According to r2SCAN+rVV10, the P21/c monoclinic phase of HfO2 with In dopants on 12.5% of cation sites and Ta co-dopants on 12.5% (fully relaxed Hf24In4Ta4O64 supercell, one special quasi-random structure) has a mean static dielectric constant at fixed strain of 18.2, a minimum principal value of the static relative permittivity tensor at fixed strain of 14.8, an intermediate principal value of the clamped static dielectric tensor of 19.3 and a maximum principal value of the clamped static dielectric tensor (constant strain) of 20.6.
At the DFT-HSE06 level, Cd-doped monoclinic Hf0.5Zr0.5O2 (P21/c) with Cd on 3.12% of cation sites and charge-compensating vacancies on 1.56% of O sites (fully relaxed Zr16Hf15CdO63 supercell, one special quasi-random structure) shows a mean static dielectric constant at fixed strain of 18.0, a minimum principal value of the static relative permittivity tensor at fixed strain of 15.3, an intermediate principal value of the clamped static dielectric tensor of 18.8 and a maximum principal value of the clamped static dielectric tensor (constant strain) of 20.0.
At the DFT-r2SCAN level, 6.25 cat.% La-doped monoclinic (P21/c) ZrO2 with charge-compensating vacancies on 1.56% of the oxygen sites and the dopants filling consecutive cation planes perpendicular to the c axis of the polar phase (no applied stress or strain, modeled with a Zr30La2O63 cell) shows a mean static dielectric constant at fixed strain of 20.8, a minimum principal value of the static relative permittivity tensor at fixed strain of 17.4, an intermediate principal value of the clamped static dielectric tensor of 21.7 and a maximum principal value of the clamped static dielectric tensor (constant strain) of 23.4.
According to DFT-PBEsol, polar orthorhombic (Pca21) ZrO2 with Zn on 3.12% of the cation sites and W on 3.12% of the cation sites (stress-free, one quasi-random Zr30ZnWO64 cell) has a mean static dielectric constant at fixed strain of 27.5, an ε_a at fixed strain (static, long axis) of 23.4, a static dielectric tensor component ε_22 at constant strain of 30.1 and a static dielectric tensor component ε_33 at fixed strain, with 3 along the polar axis c of 29.1.
At the DFT-r2SCAN level, Hf0.5Zr0.5O2 in the polar orthorhombic (Pca2₁) phase with anion-site N (3.12%) and compensating vacancies on 1.56% of the O sites ((001) film, in-plane biaxial strain 0%, a single quasi-random Hf16Zr16O61N2 configuration) (remark: not checked against measurements) shows a mean static dielectric constant at fixed strain of 23.4, an out-of-plane static relative permittivity of the film, strain-clamped of 24.7, an ε_∞ (mean) of 4.95, an ε_a at fixed strain (static, long axis) of 20.6, a static dielectric tensor component ε_22 at constant strain of 24.7 and a static dielectric tensor component ε_33 at fixed strain, with 3 along the polar axis c of 24.7.
According to r2SCAN+rVV10 with PBEsol's Born charges and ε∞, a rutile-type TiO2–GeO2 superlattice with (001) interfaces (1 and 3 cation planes in turn, stress-free, space group Cmmm, the ideal rutile cell's axes a ≤ b, single domain at 0 K and fixed strain) (remark: this method missed its lab check; undoped rutile TiO2 comes out much too soft) has a mean static dielectric constant ε_0 of 22.2, a static ε_r normal to the layers of 18.1, a static dielectric tensor component ε_aa of 24.2, a static permittivity in the b direction of 24.2 and a static relative permittivity along the c axis of 18.1.
According to DFT-HSE06, Hf0.75Zr0.25O2 in the polar orthorhombic phase (space group Pca2_1, No. 29) with uncompensated V_O on 3.12% of O sites (fully relaxed Hf24Zr8O62 supercell, one special quasi-random structure) (remark: not checked against measurements) has a mean static dielectric constant at fixed strain of 21.8, an ε_∞ (mean) of 4.82, an ε_a at fixed strain (static, long axis) of 19.1, a static dielectric tensor component ε_22 at constant strain of 23.4 and a static dielectric tensor component ε_33 at fixed strain, with 3 along the polar axis c of 22.9.
At the r2SCAN+rVV10 with PBEsol's Born charges and ε∞ level, Ruddlesden-Popper Sr3Ti2O7 ((001) film at +0.5% biaxial strain, space group I4/mmm, the ideal Ruddlesden-Popper cell's axes a ≤ b, single domain at 0 K and fixed strain) (remark: this method missed its lab check) shows a mean static dielectric constant ε_0 of 164, a zero-frequency dielectric constant for E ⊥ film plane of 26.8, a static dielectric tensor component ε_aa of 233, a static permittivity in the b direction of 233 and a static relative permittivity along the c axis of 26.8.
According to DFT (LDA), rutile TiO2 with 1 Ti replaced by Al and 1 by Ta in a supercell of 8 formula units ((101) film commensurately strained to a SnO2 substrate, minimum-energy configuration among those examined, P1, ideal rutile crystal axes, single domain, 0 K, all strains held constant) (remark: the same calculation in r2SCAN+rVV10 missed its lab check; for one orientation of the dopants; undoped rutile TiO2 comes out much too soft) has a mean static dielectric constant ε_0 of 113, a zero-frequency dielectric constant for E ⊥ film plane of 88.9, a static dielectric tensor component ε_aa of 133, a static permittivity in the b direction of 110 and a static relative permittivity along the c axis of 96.0.
According to DFT-PBEsol, the polar Pca2₁ phase of Hf0.5Zr0.5O2 with 12.5 cat.% Ce ((111) film, in-plane biaxial strain +2%, a single quasi-random Hf14Zr14Ce4O64 configuration) (remark: not checked against measurements) has a mean static dielectric constant at fixed strain of 29.9, an out-of-plane static relative permittivity of the film, strain-clamped of 28.1, an ε_∞ (mean) of 5.66, an ε_a at fixed strain (static, long axis) of 24.9, a static dielectric tensor component ε_22 at constant strain of 32.2 and a static dielectric tensor component ε_33 at fixed strain, with 3 along the polar axis c of 32.7.
At the r2SCAN+rVV10 level, polar orthorhombic (Pca21) Hf0.5Zr0.5O2 with Ce on 6.25% of the cation sites ((111) film at +1% biaxial strain, one quasi-random Hf15Zr15Ce2O64 cell) (remark: not checked against measurements) shows a mean static dielectric constant at fixed strain of 25.2, an out-of-plane static relative permittivity of the film, strain-clamped of 24.6, an ε_∞ (mean) of 5.03, an ε_a at fixed strain (static, long axis) of 21.6, a static dielectric tensor component ε_22 at constant strain of 27.2 and a static dielectric tensor component ε_33 at fixed strain, with 3 along the polar axis c of 26.8.
At the DFT (LDA) level, the rutile modification of TiO2 ((101) film strained 25% of the way to the lattice of WO2, space group P21/c, the ideal rutile cell's axes, single domain at 0 K and fixed strain) (remark: the same calculation in r2SCAN+rVV10 missed its lab check; its symmetry isn't settled; undoped rutile TiO2 comes out much too soft) shows a mean static dielectric constant ε_0 of 510, a zero-frequency dielectric constant for E ⊥ film plane of 463, a static dielectric tensor component ε_aa of 338, a static permittivity in the b direction of 416 and a static relative permittivity along the c axis of 790.
At the DFT-r2SCAN level, Ga-doped monoclinic ZrO2 (P21/c) with Ga on 6.25% of cation sites and charge-compensating vacancies on 1.56% of O sites (film constrained in plane to the (001) net of the polar phase, biaxially strained by -2%, own lowest-energy orientation, alloy modeled by one Zr30Ga2O63 SQS) (remark: not checked against measurements) shows a mean static dielectric constant at fixed strain of 19.5, a zero-frequency out-of-plane permittivity, strain-clamped, with the long axis along the film normal and an in-plane twofold axis of 16.9, an ε_∞ (mean) of 4.81, a minimum principal value of the static relative permittivity tensor at fixed strain of 16.3, an intermediate principal value of the clamped static dielectric tensor of 20.7 and a maximum principal value of the clamped static dielectric tensor (constant strain) of 21.5.
According to DFT-PBEsol, (Al, F) co-doped rutile TiO2 with 1 Al replacing Ti and 1 F replacing O in 8 formula units (film orientation: (001), biaxial strain: -2%, space group: Cm, configuration: lowest in energy found, axes: ideal rutile with a ≤ b, conditions: single domain, 0 K, fixed strain) (remark: the same calculation in r2SCAN+rVV10 missed its lab check; undoped rutile TiO2 comes out much too soft) has a mean static dielectric constant ε_0 of 102, a zero-frequency dielectric constant for E ⊥ film plane of 129, a static dielectric tensor component ε_aa of 88.0, a static permittivity in the b direction of 88.0 and a static relative permittivity along the c axis of 129.
According to DFT-r2SCAN, polar orthorhombic (Pca21) Hf0.25Zr0.75O2 with Y on 12.5% of the cation sites and compensating vacancies on 3.12% of the O sites (stress-free, one quasi-random Zr21Hf7Y4O62 cell) (remark: a more distorted form of the stress-free polar phase is lower) has a mean static dielectric constant at fixed strain of 25.6, an ε_a at fixed strain (static, long axis) of 22.0, a static dielectric tensor component ε_22 at constant strain of 25.1 and a static dielectric tensor component ε_33 at fixed strain, with 3 along the polar axis c of 29.7.
At the DFT-PBEsol level, cerium-doped ZrO2, monoclinic P21/c polymorph, 6.25% cation-site doping (film constrained in plane to the (001) net of the polar phase, biaxially strained by -1%, own lowest-energy orientation, alloy modeled by one Zr30Ce2O64 SQS) (remark: not checked against measurements) shows a mean static dielectric constant at fixed strain of 20.9, a zero-frequency out-of-plane permittivity, strain-clamped, with the long axis along the film normal and an in-plane twofold axis of 17.6, an ε_∞ (mean) of 5.47, a minimum principal value of the static relative permittivity tensor at fixed strain of 17.4, an intermediate principal value of the clamped static dielectric tensor of 22.0 and a maximum principal value of the clamped static dielectric tensor (constant strain) of 23.2.
At the r2SCAN+rVV10 with PBEsol's Born charges and ε∞ level, rutile-phase TiO2 containing 2 La in place of Ti and 1 vacant O site per 8 formula units (lowest-energy site configuration examined, film of (110) orientation biaxially strained to 0%, P1 space group, axes as in ideal rutile with b ≥ a, single domain at 0 K with the cell held fixed) (remark: this method missed its lab check; the rutile cell is partly reconstructed; for one orientation of the dopants; undoped rutile TiO2 comes out much too soft) shows a mean static dielectric constant ε_0 of 23.7, a zero-frequency dielectric constant for E ⊥ film plane of 13.9, a static dielectric tensor component ε_aa of 22.7, a static permittivity in the b direction of 23.4 and a static relative permittivity along the c axis of 25.1.
According to DFT (LDA), Lu-doped monoclinic Hf0.5Zr0.5O2 (P21/c) with Lu on 6.25% of cation sites and charge-compensating vacancies on 1.56% of O sites (fully relaxed Hf15Zr15Lu2O63 supercell, one special quasi-random structure) has a mean static dielectric constant at fixed strain of 18.1, a minimum principal value of the static relative permittivity tensor at fixed strain of 15.1, an intermediate principal value of the clamped static dielectric tensor of 18.8 and a maximum principal value of the clamped static dielectric tensor (constant strain) of 20.3.
At the DFT-HSE06 level, Ce-substituted HfO2 with the tetragonal P42/nmc structure and an Ce cation fraction of 3.12% (fully relaxed Hf31CeO64 supercell, one special quasi-random structure) (remark: the same calculation in r2SCAN+rVV10 missed its lab check; functionals disagree widely) shows a mean static dielectric constant at fixed strain of 80.7, a minimum principal value of the static relative permittivity tensor at fixed strain of 17.7, an intermediate principal value of the clamped static dielectric tensor of 112.2 and a maximum principal value of the clamped static dielectric tensor (constant strain) of 112.2.
At the DFT (LDA) level, N-doped m-Hf0.5Zr0.5O2 (P21/c), 9.38% of anion sites substituted, with 4.69% compensating O vacancies (fully relaxed Hf16Zr16O55N6 supercell, one special quasi-random structure) shows a mean static dielectric constant at fixed strain of 18.6, a minimum principal value of the static relative permittivity tensor at fixed strain of 16.1, an intermediate principal value of the clamped static dielectric tensor of 19.5 and a maximum principal value of the clamped static dielectric tensor (constant strain) of 20.4.
According to DFT (LDA), monoclinic (P21/c) ZrO2 with Pb on 9.38% of the cation sites and compensating vacancies on 4.69% of the O sites (stress-free, one quasi-random Zr29Pb3O61 cell) has a mean static dielectric constant at fixed strain of 21.4, a minimum principal value of the static relative permittivity tensor at fixed strain of 18.3, an intermediate principal value of the clamped static dielectric tensor of 22.6 and a maximum principal value of the clamped static dielectric tensor (constant strain) of 23.5.
According to DFT-HSE06, silicon-substituted tetragonal ZrO2 (P42/nmc) with a cation doping level of 12.5% and sequential dopant filling of adjacent cation layers parallel to (100) of the ferroelectric phase (no applied stress or strain, modeled with a Zr28Si4O64 cell) (remark: the same calculation in r2SCAN+rVV10 missed its lab check; the tetragonal cell is distorted, and is tetragonal only on average) has a mean static dielectric constant at fixed strain of 28.7, a minimum principal value of the static relative permittivity tensor at fixed strain of 19.0, an intermediate principal value of the clamped static dielectric tensor of 32.2 and a maximum principal value of the clamped static dielectric tensor (constant strain) of 34.7.
According to DFT-r2SCAN, Ce-substituted HfO2 with the tetragonal P42/nmc structure and an Ce cation fraction of 6.25% (fully relaxed Hf30Ce2O64 supercell, one special quasi-random structure) (remark: the same calculation in r2SCAN+rVV10 missed its lab check; functionals disagree widely) has a mean static dielectric constant at fixed strain of 118.7, a minimum principal value of the static relative permittivity tensor at fixed strain of 18.3, an intermediate principal value of the clamped static dielectric tensor of 165.1 and a maximum principal value of the clamped static dielectric tensor (constant strain) of 172.7.
According to DFT-r2SCAN, monoclinic (P21/c) ZrO2 with Y on 6.25% of the cation sites and Ta on 6.25% of the cation sites (clamped to the polar phase's (001) plane at 0% biaxial strain, in its own lowest orientation, one quasi-random Zr28Y2Ta2O64 cell) (remark: not checked against measurements) has a mean static dielectric constant at fixed strain of 20.6, a zero-frequency out-of-plane permittivity, strain-clamped, with the long axis along the film normal and an in-plane twofold axis of 17.0, an ε_∞ (mean) of 4.87, a minimum principal value of the static relative permittivity tensor at fixed strain of 16.7, an intermediate principal value of the clamped static dielectric tensor of 22.4 and a maximum principal value of the clamped static dielectric tensor (constant strain) of 22.8.
According to DFT-PBEsol, anatase TiO2 with 1 Sn for Ti in 8 formula units ((001) film at -2% biaxial strain, space group P-42m, the ideal anatase cell's axes a ≤ b, single domain at 0 K and fixed strain) (remark: the same calculation in r2SCAN+rVV10 missed its lab check) has a mean static dielectric constant ε_0 of 33.3, a zero-frequency dielectric constant for E ⊥ film plane of 23.8, a static dielectric tensor component ε_aa of 38.1, a static permittivity in the b direction of 38.1 and a static relative permittivity along the c axis of 23.8.
According to DFT-r2SCAN, La-doped monoclinic HfO2 (P21/c) with La on 6.25% of cation sites and charge-compensating vacancies on 1.56% of O sites (film constrained in plane to the (001) net of the polar phase, biaxially strained by +3%, own lowest-energy orientation, alloy modeled by one Hf30La2O63 SQS) (remark: not checked against measurements) has a mean static dielectric constant at fixed strain of 19.4, a low-frequency clamped dielectric constant normal to the film, long and twofold axes in-plane of 21.2, an ε_∞ (mean) of 4.51, a minimum principal value of the static relative permittivity tensor at fixed strain of 16.6, an intermediate principal value of the clamped static dielectric tensor of 20.0 and a maximum principal value of the clamped static dielectric tensor (constant strain) of 21.4.
According to r2SCAN+rVV10 with PBEsol's Born charges and ε∞, perovskite-type SrTiO3 ((001) film clamped to the lattice of SrMoO3, space group Ima2, pseudocubic axes a ≤ b, single domain at 0 K and fixed strain) (remark: this method missed its lab check; the cell is polar, so this may be a frozen ferroelectric's response; omits the quantum motion that keeps real SrTiO3 non-polar) has a mean static dielectric constant ε_0 of 93.4, a zero-frequency dielectric constant for E ⊥ film plane of 118, a static dielectric tensor component ε_aa of 80.9, a static permittivity in the b direction of 80.9 and a static relative permittivity along the c axis of 118.
According to DFT-PBEsol, a perovskite CaTiO3 supercell of 8 formula units with 1 Ti replaced by Al and another 1 by Ta (lowest arrangement found, stress-free, space group P-1, pseudocubic axes a ≤ b ≤ c, single domain at 0 K and fixed strain) (remark: the same calculation in r2SCAN+rVV10 missed its lab check; a very soft mode makes the permittivity uncertain along one axis; functionals disagree over twofold along one direction; r2SCAN+rVV10 overestimates undoped CaTiO3's permittivity) has a mean static dielectric constant ε_0 of 285, a static dielectric tensor component ε_aa of 199, a static permittivity in the b direction of 295 and a static relative permittivity along the c axis of 362.
At the DFT-r2SCAN level, monoclinic (P21/c) Hf0.5Zr0.5O2 with Mg on 6.25% of the cation sites and compensating vacancies on 3.12% of the O sites (clamped to the polar phase's (001) plane at +2% biaxial strain, in its own lowest orientation, one quasi-random Hf15Zr15Mg2O62 cell) (remark: not checked against measurements) shows a mean static dielectric constant at fixed strain of 18.1, a low-frequency clamped dielectric constant normal to the film, long and twofold axes in-plane of 19.7, an ε_∞ (mean) of 4.55, a minimum principal value of the static relative permittivity tensor at fixed strain of 15.8, an intermediate principal value of the clamped static dielectric tensor of 18.8 and a maximum principal value of the clamped static dielectric tensor (constant strain) of 19.7.
According to DFT-r2SCAN, Nd-doped monoclinic ZrO2 (P21/c) with Nd on 12.5% of cation sites and charge-compensating vacancies on 3.12% of O sites (fully relaxed Zr28Nd4O62 supercell, one special quasi-random structure) has a mean static dielectric constant at fixed strain of 20.7, a minimum principal value of the static relative permittivity tensor at fixed strain of 17.7, an intermediate principal value of the clamped static dielectric tensor of 21.4 and a maximum principal value of the clamped static dielectric tensor (constant strain) of 23.0.
According to DFT-r2SCAN, tetragonal (P42/nmc) ZrO2 with Y on 12.5% of the cation sites and compensating vacancies on 3.12% of the O sites, with the dopants filling adjacent cation planes in turn, normal to the polar phase's a axis (no applied stress or strain, modeled with a Zr28Y4O62 cell) (remark: the same calculation in r2SCAN+rVV10 missed its lab check; the tetragonal cell is distorted, and is tetragonal only on average) has a mean static dielectric constant at fixed strain of 41.9, a minimum principal value of the static relative permittivity tensor at fixed strain of 24.3, an intermediate principal value of the clamped static dielectric tensor of 38.4 and a maximum principal value of the clamped static dielectric tensor (constant strain) of 63.1.
According to r2SCAN+rVV10, Ge-substituted ZrO2 with the tetragonal P42/nmc structure and an Ge cation fraction of 6.25% (film constrained in plane to the (111) net of the polar phase, biaxially strained by -3%, own lowest-energy orientation, alloy modeled by one Zr30Ge2O64 SQS) (remark: this method missed its lab check; the tetragonal cell is distorted, and is tetragonal only on average) has a mean static dielectric constant at fixed strain of 28.7, a static ε^S_33 in the film frame, fourfold axis at ~55° to the film normal of 30.5, a minimum principal value of the static relative permittivity tensor at fixed strain of 18.3, an intermediate principal value of the clamped static dielectric tensor of 31.4 and a maximum principal value of the clamped static dielectric tensor (constant strain) of 36.3.